At the r2SCAN-L level, neutral oxygen in an interstitial position in tetragonal HfZn₃Zr₂ (No. 123) (24-site supercell) shows a density of states within about 0.4 eV of the Fermi level of 0.469 states/eV per atom.

At the PBEsol level, a nickel dopant on a zinc site in rhombohedral Ga₃HfZn₃ (No. 166) (with 8.33% nickel) shows a density of states within about 0.4 eV of the Fermi level of 0.381 states/eV per atom.

At the BEEF-vdW level, a neutral sulfur monovacancy (site 2 of 4) in monoclinic Bi₅S₇ (No. 12) (36-site supercell) shows a density of states within about 0.4 eV of the Fermi level of 0.127 states/eV per atom.

At the r2SCAN+SOC level, monoclinic AuSeTl (No. 12) shows a density of states within about 0.4 eV of the Fermi level of 0.107 states/eV per atom.

At the BEEF-vdW level, Bi substituting for Sb in Y2SbTe (P4/mmm) (1 in 8) (remark: doubtful) shows a density of states within about 0.4 eV of the Fermi level of 0.397 states/eV per atom.

At the optB88-vdW level, Bi substituting for Si (next to 1 Rh, 1 Si and 7 Y) in Y3RhSi3 (P-1) (1 in 12) shows a density of states within about 0.4 eV of the Fermi level of 0.572 states/eV per atom.

At the LDA level, a bromine dopant on a chlorine site (3-fold site) in orthorhombic Cl₁₀K₄OW₂ (No. 69) (substituted fraction x = 1/20) shows a density of states within about 0.4 eV of the Fermi level of 0.609 states/eV per atom.

According to PBEsol, tetragonal FeIr₂NiTa₂Zn₂ (No. 115) has a density of states within about 0.4 eV of the Fermi level of 0.476 states/eV per atom.

At the optB86b-vdW level, neutral antisite nitrogen on the carbon sublattice (next to 6 Ti) in trigonal C₂HfNTi₂ (No. 156) (54-site supercell) shows a density of states within about 0.4 eV of the Fermi level of 0.242 states/eV per atom.

At the LDA level, cubic In₃Sn (No. 221) (remark: doubtful) shows a density of states within about 0.4 eV of the Fermi level of 0.533 states/eV per atom.

At the r2SCAN level, a silver dopant on a palladium site (13-fold site) in orthorhombic BPd₃ (No. 62) (substituted fraction x = 1/24) shows a density of states within about 0.4 eV of the Fermi level of 0.351 states/eV per atom.

At the BLYP level, a neutral Ir vacancy in SrIrIn2Ga2 (Pmma) (24-atom cell) shows a density of states within about 0.4 eV of the Fermi level of 0.340 states/eV per atom.

At the LDA level, a neutral nickel monovacancy (site 2 of 3) in tetragonal As₃AuNi₄Y₂ (No. 115) (30-site supercell) shows a density of states within about 0.4 eV of the Fermi level of 0.609 states/eV per atom.

At the r2SCAN level, a magnesium dopant on an aluminum site (site 1 of 2) in D022 tantalum trialuminide (substituted fraction x = 1/27) shows a density of states within about 0.4 eV of the Fermi level of 0.189 states/eV per atom.

According to HSE03, monoclinic IPtSr₂ (No. 11) has a density of states within about 0.4 eV of the Fermi level of 0.357 states/eV per atom.

According to rVV10, Mg substituting for Ta (site 1 of 2) in 4Hb-TaS2 (P63/mmc) (1 in 12) has a density of states within about 0.4 eV of the Fermi level of 0.471 states/eV per atom.

At the LDA level, monoclinic AsCdPbSb (No. 9) shows a density of states within about 0.4 eV of the Fermi level of 0.193 states/eV per atom.

According to HSE06, a zinc dopant on a gallium site in tetragonal AgGaSc₂ (No. 123) (substituted fraction x = 1/8) has a density of states within about 0.4 eV of the Fermi level of 0.506 states/eV per atom.

At the HSE06 level, Rh substituting for Ir (next to 6 Al, 4 Ir, 2 Ru and 2 Ti) in Ti2Ru3Ir3Al4 (Imm2) (1 in 6) shows a density of states within about 0.4 eV of the Fermi level of 0.178 states/eV per atom.

At the r2SCAN level, a neutral Mo-on-Ta antisite (next to 2 Mo and 6 W) in Ta3W2Mo (Cmmm) (36-atom cell) shows a density of states within about 0.4 eV of the Fermi level of 0.679 states/eV per atom.

At the r2SCAN+rVV10 level, a manganese dopant on a vanadium site in rhombohedral vanadium sesquioxide (substituted fraction x = 1/16) shows a density of states within about 0.4 eV of the Fermi level of 0.453 states/eV per atom, a spin polarisation near the Fermi level of 99.24 %, a net spin moment of the cell of 34 μB and a largest spin moment on one atom of 4.035 μB.

At the PBEsol level, a lanthanum dopant on a niobium site in AlCNb₂ MAX phase (No. 194) (substituted fraction x = 1/16) shows a density of states within about 0.4 eV of the Fermi level of 0.392 states/eV per atom.

At the HSE06 level, neutral hydrogen in an interstitial position in tetragonal AlNiTi₂ (No. 123) (32-site supercell) shows a density of states within about 0.4 eV of the Fermi level of 0.712 states/eV per atom.

According to rev-vdW-DF2, a neutral magnesium monovacancy (site 1 of 2) in hexagonal LaMg₂ (No. 194) (36-site supercell) has a density of states within about 0.4 eV of the Fermi level of 1.115 states/eV per atom.

At the PBEsol level, a zirconium dopant on a scandium site (11-fold site) in monoclinic Sc₄SeTe (No. 11) (substituted fraction x = 1/16) shows a density of states within about 0.4 eV of the Fermi level of 0.959 states/eV per atom.

According to BEEF-vdW, monoclinic Ca₂CoRuSn₄ (No. 6) has a density of states within about 0.4 eV of the Fermi level of 0.580 states/eV per atom.

At the rSCAN level, PdPt2AgO6 (Cmmm) shows a density of states within about 0.4 eV of the Fermi level of 0.346 states/eV per atom.

At the PBEsol level, orthorhombic FeHfP (No. 62) shows a density of states within about 0.4 eV of the Fermi level of 0.671 states/eV per atom.

According to HISS, rhombohedral Al₅NiTi (No. 160) has a density of states within about 0.4 eV of the Fermi level of 0.357 states/eV per atom.

At the r2SCAN+rVV10 level, monoclinic Ge₃Sn₅Te₄ (No. 8) shows a density of states within about 0.4 eV of the Fermi level of 0.171 states/eV per atom, a shear modulus (Hill average) of 15.19 GPa, a Young's modulus (Hill average) of 39.49 GPa, a highest zone-centre vibration of the computed cell of 226.8 cm⁻¹, an energy of mixing from Sn2Te and Ge2Te in the Cmcm structure of 59.60 meV/atom and a Poisson's ratio (Hill average) of 0.300.

According to HSE06, monoclinic Ag₂Al₉FeTi₄ (No. 8) (widely separated impurity pair) has a density of states within about 0.4 eV of the Fermi level of 0.331 states/eV per atom, a spin polarisation near the Fermi level of 8.13 %, a net spin moment of the cell of 3.477 μB and a largest spin moment on one atom of 2.977 μB.

According to HISS, Rh2Al2Si (P-3m1) has a density of states within about 0.4 eV of the Fermi level of 0.294 states/eV per atom.